Computed values

According to DFT-PBE, orthorhombic ordered Ba₀.₅Ca₀.₅ZrO₃ (space group #44) (remark: without LO-TO splitting) has a highest phonon wavenumber at q = 0 (without LO–TO splitting) of 752 cm-1.

At the AM05 level, NbZr2MoB8 (space group Pmmm) shows a N(E) within ~0.4 eV of EF of 0.291 states/eV per atom.

At the DFT (LDA) level, trigonal VSnS₄ (space group #156) shows a maximum atom-resolved spin moment of 0.950 μ_B.

At the DFT (LDA) level, monoclinic AlTaAs₂I₂ (space group #6) (under an applied pressure of 1 GPa) shows an average volume per atom of 24.1 Å3/atom.

At the DFT-r2SCAN level, Cs2SeBr6 (space group Fm-3m) shows a density ρ of 4.258 g/cm3, an avg. NN distance rNN of 2.873 Å, a length of lattice vector a of 10.87 Å and an average Cs-site bond length (12 nearest neighbors) of 3.846 Å.

According to DFT-PBE, epsilon-Ag2V4O11 (space group C2/m) (+3% uniaxial strain along [001], other dimensions held) has an avg. NN distance rNN of 1.801 Å, a minimum first-shell coordination distance d_min of Ag of 2.363 Å and a largest Ag–ligand distance in the first coordination shell of 2.496 Å.

At the MACE-MPA-0 (machine-learned potential) level, Ag5CoSn2 (space group Pmm2) shows a B0 of 75 GPa.

According to PBE+rVV10L, tetragonal Pb₂TiMnO₆ (space group #123) has a magnetic moment of 0.30 μ_B/atom.